Computed values

r²SCAN predicts that Rb2Ag4S3 (C2/m) has a Rb 4p electron count per atom (filled states) of 6.0, a Rb 4p-band center vs. VBM (occupied states) of -11.32 eV, an Ag 4d electron count per atom (filled states) of 9.8, an Ag 4d-band center vs. VBM (occupied states) of -4.05 eV, a S 3p electron count per atom (filled states) of 5.1 and a S 3p-band center vs. VBM (occupied states) of -2.70 eV. r²SCAN gives CaPb(CO3)2 (R-3) an O 2p electron count per atom (filled states) of 4.8 and an O 2p-band center vs. VBM (occupied states) of -3.32 eV. r²SCAN predicts that TaPd5Al4 (P4/mmm) has a Ta 5d electron count per atom (filled states) of 3.9, an occupied Ta 5d band center relative to the Fermi level of -2.26 eV, a Pd 4d electron count per atom (filled states) of 9.3, an occupied Pd 4d band center relative to the Fermi level of -4.19 eV, an Al 3p electron count per atom (filled states) of 2.2 and an occupied Al 3p band center relative to the Fermi level of -4.40 eV. r²SCAN gives CeNi3In6 (Pmmn) a Ce 5d electron count per atom (filled states) of 2.2, an occupied Ce 5d band center relative to the Fermi level of -2.34 eV, a Ce 4f electron count per atom (filled states) of 1.2, an occupied Ce 4f band center relative to the Fermi level of -0.43 eV, a Ni 3d electron count per atom (filled states) of 8.9 and an occupied Ni 3d band center relative to the Fermi level of -1.71 eV. r²SCAN gives Pt7In3 (C2/m) a Pt 5d electron count per atom (filled states) of 9.0, an occupied Pt 5d band center relative to the Fermi level of -3.12 eV, an In 5s electron count per atom (filled states) of 1.1, an occupied In 5s band center relative to the Fermi level of -6.76 eV, an In 5p electron count per atom (filled states) of 2.1 and an occupied In 5p band center relative to the Fermi level of -4.68 eV. r²SCAN gives Sr10Ge6F (I-42m) a Ge 4s electron count per atom (filled states) of 1.7, an occupied Ge 4s band center relative to the Fermi level of -7.33 eV, a Ge 4p electron count per atom (filled states) of 4.1, an occupied Ge 4p band center relative to the Fermi level of -1.10 eV, a F 2p electron count per atom (filled states) of 5.8 and an occupied F 2p band center relative to the Fermi level of -6.87 eV. r²SCAN+rVV10 gives PdNpI6 (C2/m) a Pd 4d electron count per atom (filled states) of 9.1, a Pd 4d-band center vs. VBM (occupied states) of -2.00 eV, a Np 6d electron count per atom (filled states) of 2.3, a Np 5f electron count per atom (filled states) of 4.0, a Np 5f-band center vs. VBM (occupied states) of -0.82 eV and an I 5p electron count per atom (filled states) of 5.1. r²SCAN predicts that La2Ni4CuGa3 (P-4m2) has a Cu 3d electron count per atom (filled states) of 9.7, an occupied Cu 3d band center relative to the Fermi level of -3.00 eV, a Ga 4s electron count per atom (filled states) of 1.3, an occupied Ga 4s band center relative to the Fermi level of -6.72 eV, a Ga 4p electron count per atom (filled states) of 2.4 and an occupied Ga 4p band center relative to the Fermi level of -2.71 eV. r²SCAN predicts that La2NiPt3Al4 (P-4m2) has a La 5d electron count per atom (filled states) of 2.1, an occupied La 5d band center relative to the Fermi level of -2.64 eV, a La 4f electron count per atom (filled states) of 0.2, an occupied La 4f band center relative to the Fermi level of -2.09 eV, a Ni 3d electron count per atom (filled states) of 8.9 and an occupied Ni 3d band center relative to the Fermi level of -1.80 eV. r²SCAN gives PbTiO3 (PTO) (C2/c) an O 2p electron count per atom (filled states) of 4.9 and an O 2p-band center vs. VBM (occupied states) of -2.35 eV. r²SCAN gives La2Cu2Al (C2/c) a La 5d electron count per atom (filled states) of 2.3, an occupied La 5d band center relative to the Fermi level of -2.01 eV, a La 4f electron count per atom (filled states) of 0.2, an occupied La 4f band center relative to the Fermi level of -1.55 eV, a Cu 3d electron count per atom (filled states) of 9.7 and an occupied Cu 3d band center relative to the Fermi level of -3.33 eV. r²SCAN predicts that SrAu6Ge (R-3m) has an Au 5d electron count per atom (filled states) of 9.7, an occupied Au 5d band center relative to the Fermi level of -4.34 eV, a Ge 4s electron count per atom (filled states) of 1.6, an occupied Ge 4s band center relative to the Fermi level of -9.10 eV, a Ge 4p electron count per atom (filled states) of 3.1 and an occupied Ge 4p band center relative to the Fermi level of -3.98 eV. r²SCAN gives ErScS3 (Pnma) an Er 5d electron count per atom (filled states) of 1.8, a Sc 3d electron count per atom (filled states) of 1.6, a S 3p electron count per atom (filled states) of 4.8 and a S 3p-band center vs. VBM (occupied states) of -2.29 eV. r²SCAN gives CuInZrS3 (P21/m) a Cu 3d electron count per atom (filled states) of 9.7, a Cu 3d-band center vs. VBM (occupied states) of -2.48 eV, an In 5s electron count per atom (filled states) of 1.8, an In 5s-band center vs. VBM (occupied states) of -3.22 eV, an In 5p electron count per atom (filled states) of 0.9 and a Zr 4d electron count per atom (filled states) of 2.7. r²SCAN gives PtCuIn4 (P4/mmm) an In 5p electron count per atom (filled states) of 2.0 and an occupied In 5p band center relative to the Fermi level of -3.45 eV. r²SCAN gives Zr6Rh5Pd (Immm) a Zr 4d electron count per atom (filled states) of 2.9, an occupied Zr 4d band center relative to the Fermi level of -2.95 eV, a Rh 4d electron count per atom (filled states) of 8.3, an occupied Rh 4d band center relative to the Fermi level of -3.24 eV, a Pd 4d electron count per atom (filled states) of 9.2 and an occupied Pd 4d band center relative to the Fermi level of -4.06 eV. r²SCAN predicts that Hf3AlN (Cmcm) has a Hf 5d electron count per atom (filled states) of 2.9, an occupied Hf 5d band center relative to the Fermi level of -2.31 eV, an Al 3p electron count per atom (filled states) of 2.4, an occupied Al 3p band center relative to the Fermi level of -2.43 eV, a N 2p electron count per atom (filled states) of 4.1 and an occupied N 2p band center relative to the Fermi level of -5.32 eV. r²SCAN+rVV10 gives C12H10N2S2Sn (P-1) a N 2p electron count per atom (filled states) of 3.7, a N 2p-band center vs. VBM (occupied states) of -3.76 eV, a H 1s electron count per atom (filled states) of 0.7, a H 1s-band center vs. VBM (occupied states) of -5.67 eV, a Sn 5s electron count per atom (filled states) of 1.1 and a Sn 5s-band center vs. VBM (occupied states) of -7.08 eV. r²SCAN gives Mg2Ir2AgZn5 (P4/mbm) an Ir 5d electron count per atom (filled states) of 8.7, an occupied Ir 5d band center relative to the Fermi level of -2.56 eV, an Ag 4d electron count per atom (filled states) of 9.9, an occupied Ag 4d band center relative to the Fermi level of -5.17 eV, a Zn 3d electron count per atom (filled states) of 10 and an occupied Zn 3d band center relative to the Fermi level of -7.56 eV. r²SCAN+rVV10 predicts that C4H10ClNO3 (P2_1) has a N 2p electron count per atom (filled states) of 3.9, a N 2p-band center vs. VBM (occupied states) of -6.83 eV, a Cl 3p electron count per atom (filled states) of 5.7 and a Cl 3p-band center vs. VBM (occupied states) of -0.53 eV. r²SCAN+rVV10 predicts that C20H24CuN18O8 (P-1) has a Cu 3d electron count per atom (filled states) of 9.2, a Cu 3d-band center vs. VBM (occupied states) of -2.27 eV, a C 2p electron count per atom (filled states) of 2.7, a C 2p-band center vs. VBM (occupied states) of -5.09 eV, an O 2p electron count per atom (filled states) of 4.6 and an O 2p-band center vs. VBM (occupied states) of -3.45 eV. r²SCAN gives Ba2Au4In3Sb (P-4m2) an In 5p electron count per atom (filled states) of 2.4, an occupied In 5p band center relative to the Fermi level of -2.78 eV, a Sb 5s electron count per atom (filled states) of 1.8, an occupied Sb 5s band center relative to the Fermi level of -9.43 eV, a Sb 5p electron count per atom (filled states) of 3.8 and an occupied Sb 5p band center relative to the Fermi level of -3.16 eV. r²SCAN+rVV10 gives KPbBiCl6 (P-31c) a K 3p electron count per atom (filled states) of 6.0, a K 3p-band center vs. VBM (occupied states) of -11.64 eV, a Pb 6s electron count per atom (filled states) of 2.0, a Pb 6s-band center vs. VBM (occupied states) of -5.71 eV, a Pb 6p electron count per atom (filled states) of 1.2 and a Bi 6s electron count per atom (filled states) of 2.0. r²SCAN+U predicts that CrV2O6 (C2/m) has a Cr 3d electron count per atom (filled states) of 4.0, an occupied Cr 3d band center relative to the Fermi level of -3.48 eV, a V 3d electron count per atom (filled states) of 2.9, an occupied V 3d band center relative to the Fermi level of -5.12 eV, an O 2p electron count per atom (filled states) of 4.8 and an occupied O 2p band center relative to the Fermi level of -4.72 eV. r²SCAN+rVV10 gives Rb2PbCeS4 (P2/m) a Rb 4p electron count per atom (filled states) of 6.0, a Rb 4p-band center vs. VBM (occupied states) of -10.65 eV, a Pb 6s electron count per atom (filled states) of 1.9, a Pb 6s-band center vs. VBM (occupied states) of -6.36 eV, a Pb 6p electron count per atom (filled states) of 1.5 and a Ce 5d electron count per atom (filled states) of 2.1. r²SCAN predicts that Sr2(SeO4)F2 (C2/c) has a Se 4p electron count per atom (filled states) of 1.4, a Se 4p-band center vs. VBM (occupied states) of -5.15 eV, an O 2p electron count per atom (filled states) of 4.9, an O 2p-band center vs. VBM (occupied states) of -2.02 eV, a F 2p electron count per atom (filled states) of 5.8 and a F 2p-band center vs. VBM (occupied states) of -2.46 eV. r²SCAN+U gives Ni4O(PO4)2 (P2_1/c) a Ni 3d electron count per atom (filled states) of 8.2, a Ni 3d-band center vs. VBM (occupied states) of -2.87 eV, a P 3p electron count per atom (filled states) of 1.0, a P 3p-band center vs. VBM (occupied states) of -6.21 eV, an O 2p electron count per atom (filled states) of 5.1 and an O 2p-band center vs. VBM (occupied states) of -3.83 eV. r²SCAN predicts that HoAu2Si2 (I4/mmm) has a Ho 5d electron count per atom (filled states) of 2.2, an occupied Ho 5d band center relative to the Fermi level of -3.15 eV, an Au 5d electron count per atom (filled states) of 9.6, an occupied Au 5d band center relative to the Fermi level of -5.97 eV, a Si 3p electron count per atom (filled states) of 3.2 and an occupied Si 3p band center relative to the Fermi level of -4.47 eV. r²SCAN+U predicts that CsInNpCl6 (P312) has a Np 5f electron count per atom (filled states) of 3.8, a Np 5f-band center vs. VBM (occupied states) of -1.61 eV, a Cl 3p electron count per atom (filled states) of 5.4 and a Cl 3p-band center vs. VBM (occupied states) of -2.44 eV. r²SCAN predicts that SrNiPdGa2 (I-4m2) has a Ga 4p electron count per atom (filled states) of 2.4 and an occupied Ga 4p band center relative to the Fermi level of -2.52 eV. r²SCAN gives Hf4InGaP2 (P-6m2) a Ga 4s electron count per atom (filled states) of 1.2, an occupied Ga 4s band center relative to the Fermi level of -6.35 eV, a Ga 4p electron count per atom (filled states) of 2.2, an occupied Ga 4p band center relative to the Fermi level of -2.29 eV, a P 3p electron count per atom (filled states) of 3.6 and an occupied P 3p band center relative to the Fermi level of -4.53 eV. r²SCAN predicts that Pd12In3Bi (P4/mmm) has a Pd 4d electron count per atom (filled states) of 9.4, an occupied Pd 4d band center relative to the Fermi level of -2.49 eV, an In 5s electron count per atom (filled states) of 1.1, an occupied In 5s band center relative to the Fermi level of -5.90 eV, an In 5p electron count per atom (filled states) of 1.9 and an occupied In 5p band center relative to the Fermi level of -3.60 eV.